Simulation summary

GGA-PBE predicts that MgZn2Se2Te [P3m1] has a conduction-band effective mass of 0.12 m0.
HSE06@PBE predicts that Rb2SiF6 [Fm-3m] has a calculated lowest direct bandgap of 9.604 eV.
LDA gives chalcopyrite ZnSiAs2 a volume per atom of 20.9 Å³/atom.
MACE-MPA-0 (machine-learned potential) predicts that NiCu2Al [F-43m] (remark: without LO-TO splitting) has a highest optical phonon frequency at Γ of 292 cm⁻¹.